- gas-phase dissociative electron attachment e⁻ + AlCpCl2 → AlCl2⁻ + Cp: ωB97M-V//ωB97X-D3(BJ) (remark: not checked against measurements) thermochemical threshold at 0 K 1.09 eV
- dipolar dissociation (DD) channel e⁻ + Ni(O)H → H⁻ + [NiO]⁺ + e⁻ (gas phase): CCSD(T)//ωB97X-D3(BJ) (remark: not checked against measurements; a ground state's spin is unsure) thermochemical threshold at 0 K 10.27 eV
- the gas-phase dissociative ionization e⁻ + SiCpMe2 → SiMe2 + Cp⁺ + 2 e⁻: ωB97M-V//ωB97X-D3(BJ) (remark: not checked against measurements) thermochemical threshold at 0 K 10.17 eV
- gas-phase dissociative ionization e⁻ + Sn(tBu)(NMe2)3 → Sn(NMe2)3⁺ + tBu + 2 e⁻: PBE0-D3(BJ)//ωB97X-D3(BJ) (remark: not checked against measurements) thermochemical threshold at 0 K 8.35 eV
- reaction Ru(O)H(g) + e⁻ → RuO(g) + H⁻(g): CCSD(T)//ωB97X-D3(BJ) (remark: not checked against measurements; some of this molecule's thresholds have a large triples correction) thermochemical threshold at 0 K 2.05 eV
- reaction SbOBr₃(g) + e⁻ → SbOBr₂(g) + Br⁻(g): CCSD(T)//ωB97X-D3(BJ) (remark: not checked against measurements) thermochemical threshold at 0 K -0.93 eV
- gas-phase ion-pair formation e⁻ + MoO2Cl(OiPr) → MoOCl(OiPr)⁺ + O⁻ + e⁻: PBE0-D3(BJ)//ωB97X-D3(BJ) (remark: not checked against measurements) thermochemical threshold at 0 K 12.73 eV
- gas-phase dissociative electron attachment e⁻ + GeMe(NMe2) → GeMe⁻ + NMe2: PBE0-D3(BJ)//ωB97X-D3(BJ) (remark: not checked against measurements) thermochemical threshold at 0 K 2.33 eV
- gas-phase dissociative electron attachment e⁻ + LaCl3(OMe2) → LaCl3⁻ + Me2O: r2SCAN-D4//ωB97X-D3(BJ) (remark: not checked against measurements) thermochemical threshold at 0 K -0.34 eV
- gas-phase dissociative electron attachment e⁻ + SiHEt2 → SiEt2 + H⁻: PBE0-D3(BJ)//ωB97X-D3(BJ) (remark: not checked against measurements) thermochemical threshold at 0 K 2.29 eV
- gas-phase dissociative electron attachment e⁻ + MeNH2 → CH2NH2 + H⁻, parent molecule: methylamine: r2SCAN-D4//ωB97X-D3(BJ) (remark: not checked against measurements) thermochemical threshold at 0 K 3.02 eV
- dissociative electron capture by B(AsH₃) in the gas phase to form B⁻ and AsH₃: CCSD(T)//ωB97X-D3(BJ) (remark: not checked against measurements) thermochemical threshold at 0 K -0.07 eV
- the gas-phase dissociative electron attachment e⁻ + Mo(NtBu)(NMe2)2 → Mo(NMe2)2⁻ + NtBu: ωB97M-V//ωB97X-D3(BJ) (remark: not checked against measurements; the double hybrid and the other functionals disagree; a ground state's spin is unsure) thermochemical threshold at 0 K 4.01 eV
- dissociative electron capture by Si(SiH₃) in the gas phase to form Si⁻ and SiH₃: ωB97M-V//ωB97X-D3(BJ) (remark: not checked against measurements) thermochemical threshold at 0 K 1.26 eV
- gas-phase dissociative electron attachment e⁻ + AlH(SiMe3) → AlH⁻ + SiMe3: r2SCAN-D4//ωB97X-D3(BJ) (remark: not checked against measurements) thermochemical threshold at 0 K 1.26 eV
- gas-phase dissociative electron attachment e⁻ + SiH2(NHtBu)2 → SiH(NHtBu)2⁻ + H: ωB97M-V//ωB97X-D3(BJ) (remark: not checked against measurements) thermochemical threshold at 0 K 2.92 eV
- gas-phase dissociative electron attachment e⁻ + Al(dmae) → Al + dmae⁻, dmae: 2-dimethylaminoethoxo: CCSD(T)//ωB97X-D3(BJ) (remark: not checked against measurements) thermochemical threshold at 0 K 3.55 eV
- the gas-phase dissociative electron attachment e⁻ + IrMeCl2 → IrCl2 + CH3⁻: ωB97M-V//ωB97X-D3(BJ) (remark: not checked against measurements) thermochemical threshold at 0 K 2.19 eV
- Cl-loss channel forming RuFCl₂⁻ in DEA to gaseous RuFCl₃: r2SCAN-D4//ωB97X-D3(BJ) (remark: not checked against measurements; a ground state's spin is unsure) thermochemical threshold at 0 K -0.66 eV
- the gas-phase ion-pair formation e⁻ + BCl2(OMe) → BCl2⁺ + OCH3⁻ + e⁻: r2SCAN-D4//ωB97X-D3(BJ) (remark: not checked against measurements) thermochemical threshold at 0 K 11.53 eV
- electron-induced cleavage of a free SiH(NH₂)₂ molecule into neutral SiH(NH₂), the NH₂⁺ fragment ion and 2 outgoing electrons: PBE0-D3(BJ)//ωB97X-D3(BJ) (remark: not checked against measurements) thermochemical threshold at 0 K 13.96 eV
- reaction OCH₂CF₃(g) + e⁻ → CF₃CH₂(g) + O⁻(g), parent molecule: 2,2,2-trifluoroethoxyl radical: B2GP-PLYP-D3(BJ)//ωB97X-D3(BJ) (remark: not checked against measurements) thermochemical threshold at 0 K 2.38 eV
- the gas-phase ion-pair formation e⁻ + SbH2(NH2) → SbH2⁺ + NH2⁻ + e⁻: PBE0-D3(BJ)//ωB97X-D3(BJ) (remark: not checked against measurements) thermochemical threshold at 0 K 10.67 eV
- electron-attachment-induced CF₃ loss from gas-phase AsH₂(CF₃) giving AsH₂⁻: CCSD(T)//ωB97X-D3(BJ) (remark: not checked against measurements) thermochemical threshold at 0 K 1.47 eV